Simulation summary

[PBEsol+D3(BJ)] gray Se (remark: doubtful: it relaxed to a cell whose proportions differ from the given one's by over 8%): computed band gap = 0.12 eV [expt.: band gap = 1.74 eV (hexagonal, 300 K)]
[r²SCAN+SOC] LaCu₂Ga₃ (P6/mmm), ε_biax = +0.8% in the (101̄0) plane: computed band gap = 0.00 eV
[DFT-PBEsol] CaAg₅In (I4̄m2): formation energy = -0.20 eV/atom
[N12] MnRu₂Al (R3̄m): magnetic moment = 0.00 μB/atom
[DFT-r2SCAN] Ca₂Sn₃O₈ (C2/m), -2% uniaxial deformation along [010]: longest distance from Sn to its first shell of neighbours = 2.141 Å, mean transverse strain = 0.608 %
[r²SCANh] Tl₂Na₂TiTe₄ (C222): computed band gap = 2.01 eV
[DFT-HSE06] YCuOSe (P4/nmm), at 10 GPa: computed smallest direct gap = 2.896 eV [expt.: YCuOSe (tetragonal, P4/nmm) at ambient pressure: optical gap = 2.58 eV (powder, direct, diffuse reflection)]
[HSE03] Al₂At₃ (I4₁/amd), lattice fixed to that of Tl₂At₃ (remark: doubtful: the k-mesh, or the interpolation on it, may be too coarse): density of states within about 0.2 eV of the Fermi level = 0.085 states/eV per atom
[SevenNet-0 (machine-learned potential)] La₂CuSi (Amm2): lowest optical phonon at the zone centre (negative if imaginary) = 63.87 cm⁻¹
[DFT-PBEsol] KNaAsH (P3m1), on the lattice of KNaPH: computed smallest direct gap = 1.322 eV
[DFT-HSE06] CaMnS2O8 (C2/m), on the lattice of CaCoS2O8: computed band gap = 5.83 eV
[DFT-HSE06] ZrV₄W (F4̄3m), lattice fixed to that of TiV₄W: computed band gap = 0.00 eV
[DFT-r2SCAN] KIF₆ (R3̄) (remark: doubtful: two programs disagree under PBEsol): volume = 15.6 Å³/atom
[PET-MAD-S 1.6 (machine-learned potential)] CsAgPo (P4/nmm): volume = 38.0 Å³/atom
[DFT-PBEsol] TaIr₂Cu (I4/mmm): elastic constant C13 = 259.6 GPa, elastic constant C33 = 388.9 GPa, elastic constant C44 = 156.1 GPa, Poisson's ratio (Hill average) = 0.323, longitudinal speed of sound in a polycrystal = 4.941 km/s, transverse speed of sound in a polycrystal = 2.526 km/s
[PET-OMAD-S (machine-learned potential)] HgCd₂S₂Se (Imm2) (remark: without LO-TO splitting): highest zone-center phonon = 269 cm-1
[rVV10] SnPbW₂S₈ (P1): density of states within about 0.4 eV of the Fermi level = 0.451 states/eV per atom, shear modulus (Hill average) = 13.66 GPa, Young's modulus (Hill average) = 35.41 GPa, highest zone-centre vibration of the computed cell = 364.3 cm⁻¹, energy of mixing from SnWS4 and PbWS4 in the Cm structure = 5.491 meV/atom, Poisson's ratio (Hill average) = 0.296
[DFT-PBEsol] CdPb₃Sn₂Se₄Te₂ (C2) (remark: doubtful: it relaxed to a cell whose proportions differ from the given one's by over 8%): formation energy = -0.42 eV/atom
[r²SCAN+D3(BJ)] SiSTe (R-3m): formation energy = -0.19 eV/atom
[DFT-PBEsol] Hg₆S₂TeSe₃ (P1): volume = 28.5 Å³/atom
[DFT-HSE06] Cs₂AuScH₆ (Cm): bulk modulus = 13 GPa
[DFT-r2SCAN] BeZnSeTe (R3m), +4.5% uniaxial deformation along [11̄00]: computed band gap = 1.63 eV
[PET-OMat-S (machine-learned potential)] Ca₃MgCuAg (I4/mmm): transverse speed of sound in a polycrystal = 2.094 km/s, elastic Debye temperature = 233.4 K
[PET-MAD-S 1.6 (machine-learned potential)] SrAgSi (I4̄m2) (remark: without LO-TO splitting): highest zone-center phonon = 349 cm-1